Simulation summary

Al on the Ni site at the (111) twin boundary in MnP-type NiSi, Ni substitutional site, 1.3 Å off the boundary plane, 1 solute/1.14 nm² / r²SCAN (remark: not checked against measurements) / solute binding energy relative to a substitutional site in bulk NiSi, negative if bound: -0.73 eV